| crystal | space group | system | theory | work function [eV] |
|---|---|---|---|---|
| ZrPdAu₂(001) slab | Pmmn | - | r2SCAN | 4.52 |
| SrSn₅As₄(201) slab | P2/m | - | r2SCAN | 3.74 |
| V5B6 | I41/amd | (116) surface | r2SCAN | 4.64 |
| BaIrAs₂(131) slab | Cmcm | - | PBEsol | 3.55 |
| Na₈Ta₉N₁₈(2-1-14) slab | P-31m | - | r2SCAN | 3.90 |
| TmHfN₂(10-14) slab | R-3m | - | PBEsol | 1.99 |
| LaY₂O₄(023) slab | Cmcm | - | r2SCAN | 3.20 |
| TiFe | Pm-3m | (210) surface, no spin | r2SCAN | 3.95 |
| Ru₃Rh(110) slab | P2₁/m | - | r2SCAN | 4.87 |
| CsAcTh₂Te₄(0001) slab | R-3m | - | r2SCAN | 1.50 |
| Dy₂NiSn₆(041) slab | Cmmm | no spin | r2SCAN | 3.97 |
| Pt₂RhSi(010) slab | Cmcm | - | r2SCAN | 5.17 |
| Zr₃Ni₆Al₂(01-18) slab | R-3m | no spin | r2SCAN | 3.88 |
| TcN(221) slab | Pm-3m | - | r2SCAN | 4.73 |
| Ta₃Re₂(001) slab | I4/mmm | - | r2SCAN | 4.26 |
| Mo₃Ni₁₁C₂(010) slab | Cmmm | - | r2SCAN | 5.24 |
| LiTb4Ni | Cmc21 | (010) surface | r2SCAN | 3.16 |
| Al₂Zr₂S₂F₇(110) slab | I4/mmm | - | r2SCAN | 5.13 |
| Mg5Ag4Ga2 | Pbam | (310) surface | r2SCAN | 3.89 |
| Ca₃NTe(100) slab | Pm-3m | - | r2SCAN | 2.52 |
| Mn2Pd6B | Fm-3m | (311) surface | r2SCAN | 4.47 |
| Tm3Rh2Ge2 | Pbcm | (111) surface | r2SCAN | 3.22 |
| Sc2B3C | P6/mmm | (20-21) surface | PBEsol | 3.84 |
| PtAlSi(111) slab | Cmce | - | r2SCAN | 4.52 |